formula & space group & system & theory & wavenumber of the lowest-lying optical phonon at the Brillouin zone centre (negative if imaginary) [cm-1] \\
\hline
SnCdNaRbS$_{4}$ & I$\bar{4}$ & - & PET-OMAD-S (machine-learned potential) & 52.50 \\
VSi2 & Fddd & on the lattice of TiSi2 & r²SCAN & 168.1 \\
Li4CuNCl2 & Immm & - & LDA & 100.6 \\
Cd$_{2}$Cu$_{4}$SiGeS$_{8}$ & Pm & - & SevenNet-l3i5 (machine-learned potential) & 47.78 \\
NiAl & R$\bar{3}$m & - & PBEsol & 199.6 \\
Cu2GeS3 & Imm2 & - & HSEsol & 70.70 \\
Al$_{3}$GaTlAs$_{5}$ & Imm2 & - & PBEsol & 34.59 \\
half-Heusler BiIrHf & - & - & PBEsol & 138.7 \\